Task: estimate the r2SCANh, of the electrons alone, at long wavelengths result for calcite LuBO₃.
Answer: birefringence 0.074 and refractive index 1.774